First-principles data

Formula, System, Method, Remark, Result
Ga_i point defect near the interface of a-Al2O3 on a-InGaZn4O7, "in a-Al2O3, 0.2 Å from interface 1, nearest neighbours 4 O (q = +3) and 3 O + 2 Zn (q = +1)", DFT (r2SCAN), one site in one model; a metastable level in HSE06; not converged with the cell's size; the same calculation in HSE06 missed its lab check, transition level above valence band of amorphous InGaZn4O7 (+2/+1) 1.08 eV
substitutional nitrogen (N_O) with additional hydrogen near the a-HfO2/a-InGaZn4O7 heterointerface, distance from interface 1 into the amorphous InGaZn4O7: 2.7 Å, HISS, one site in one model; one charge is only metastable; the passivant doesn't stay bonded at the defect; includes a wider rearrangement of the stack; an unsure charge correction; its depth differs with its charge; the same calculation in HSE06 missed its lab check, transition level above valence band of amorphous InGaZn4O7 (+4/+3) 5.02 eV